Computed values

CdGeN2 in R3m, #160, In(Cd), 1 in 7; r2SCAN; mean density of states in a window of roughly ±0.4 eV centred on EF: 0.063 states/eV per atom